Simulation summary

Tl2Te2Br (I4/mmm); r²SCAN+rVV10; lowest plasma energy Ep over electric-field directions 0.15 eV; solar absorptivity of a planar surface 41 %; −Re(ε)/Im(ε) at a wavelength of 633 nm 0.61; 633 nm reflectivity 67 %; polarised reflectance contrast ΔR at 633 nm 59 points
NH4GeBr3 (R3m); r²SCAN+D4; volume 19.8 Å³/atom
InAlS2 (I-42d); HSE06; calculated Eg (direct) 2.55 eV; mass density 3.41 g/cm^3; decomposition energy (negative if stable) 118 meV atom⁻¹
ZrOsTe (F-43m); r²SCAN (remark: without LO-TO splitting); top zone-centre optical mode 204 cm⁻¹
LiMnS2 (I41/amd); r²SCAN; mass density 3.24 g/cm^3; decomposition energy (negative if stable) 9 meV atom⁻¹; E_coh per atom 3.83 eV atom⁻¹; electronic DOS g(EF) 0.15 per eV per atom
CuAuSe4 (P21/m); r²SCAN; optical permittivity ε_opt 16.11; lowest optical phonon frequency ω_opt(Γ) 59 cm⁻¹; highest optical phonon frequency for q → 0 including the nonanalytic term 244 cm⁻¹; reciprocal effective permittivity for polarons (1/ε∞ − 1/ε0) 0.0057
potassium oxalate (Cmmm); HSE06; calculated Eg (direct) 4.71 eV
SrTl5 (P-62m); r²SCAN; solar absorptivity of a planar surface 25 %; −Re(ε)/Im(ε) at a wavelength of 532 nm 1.43; 532 nm reflectivity 78 %; light transmittance τv of a layer of thickness 10 nm under daylight illumination 19 %; polarised reflectance contrast ΔR at 532 nm 11 points; median-to-maximum ratio of the plasma frequencies along the three principal axes 0.97